Simulation summary

tetragonal CrMnAs [#129] by r²SCAN => density of states at the Fermi level 0.16 per eV per atom
cubic Sc12Cu6Ga [#204] by r²SCAN => density of states at the Fermi level 0.48 per eV per atom
CaMgRh4 [F-43m] by r²SCAN => density of states at the Fermi level 1.04 per eV per atom
HfSiTe [P4/nmm] by r²SCAN+rVV10 => density of states at the Fermi level 0.21 per eV per atom
tetragonal BaIr2Zn2 [#139] by r²SCAN => density of states at the Fermi level 0.20 per eV per atom
hexagonal Y10RuGa3 [#194] by r²SCAN => density of states at the Fermi level 0.84 per eV per atom
rhombohedral La8P3Se4S [#166] by r²SCAN+rVV10 => density of states at the Fermi level 0.35 per eV per atom
IrB3 [P-6m2] by r²SCAN => density of states at the Fermi level 0.36 per eV per atom
La2PdN [Cmcm] by r²SCAN => density of states at the Fermi level 0.50 per eV per atom
cubic HfCo3B [#221] by r²SCAN => density of states at the Fermi level 0.25 per eV per atom
tetragonal Ti3RuPd2 [#123] by r²SCAN => density of states at the Fermi level 0.62 per eV per atom
hexagonal HfCoAl [#189] by r²SCAN => density of states at the Fermi level 0.58 per eV per atom
rhombohedral BaRh4O8 [#166] by r²SCAN => density of states at the Fermi level 0.33 per eV per atom
orthorhombic La4Pd3Au [#25] by r²SCAN => density of states at the Fermi level 0.81 per eV per atom
monoclinic Ti3TaMn [#12] by r²SCAN => density of states at the Fermi level 0.97 per eV per atom
CaSc2In9 [P4/mmm] by r²SCAN => density of states at the Fermi level 0.49 per eV per atom
orthorhombic HfPTe [#71] by r²SCAN => density of states at the Fermi level 0.073 per eV per atom
Ti2Ir5GaB2 [P4/mbm] by r²SCAN => density of states at the Fermi level 0.36 per eV per atom
MgGa4Al [P6/mmm] by r²SCAN => density of states at the Fermi level 0.33 per eV per atom
Mg4In3Al [P4/mmm] by r²SCAN => density of states at the Fermi level 0.37 per eV per atom
orthorhombic La3Si4 [#63] by r²SCAN => density of states at the Fermi level 0.43 per eV per atom
Hf6MnFe5 [Immm] by r²SCAN => density of states at the Fermi level 0.22 per eV per atom
orthorhombic CoPt3 [#47] by r²SCAN => density of states at the Fermi level 0.87 per eV per atom
orthorhombic Sc4NS3 [#65] by r²SCAN => density of states at the Fermi level 0.37 per eV per atom
hexagonal La5In3Br [#193] by r²SCAN => density of states at the Fermi level 0.74 per eV per atom
TiMnIr6 [P4/mmm] by r²SCAN => density of states at the Fermi level 0.80 per eV per atom
monoclinic Ba2AlSn2 [#12] by r²SCAN => density of states at the Fermi level 0.45 per eV per atom
monoclinic La4CoGe2 [#11] by r²SCAN => density of states at the Fermi level 0.45 per eV per atom
tetragonal SrLaAg2 [#123] by r²SCAN => density of states at the Fermi level 0.77 per eV per atom
tetragonal YTiSi [#129] by r²SCAN => density of states at the Fermi level 0.40 per eV per atom
tetragonal YHf2Pt2 [#139] by r²SCAN => density of states at the Fermi level 0.65 per eV per atom
cubic ScTiRhIr [#216] by r²SCAN => density of states at the Fermi level 0.77 per eV per atom